compound, symmetry, case, method, remark, substitution energy E_sub [eV]
In2Ga3AlSb6, "P-4m2, No. 115", "Ge substituting for Sb (site 1 of 3), sublattice concentration 1/12", rev-vdW-DF2, doubtful: it includes the strain energy of another functional's geometry, 0.60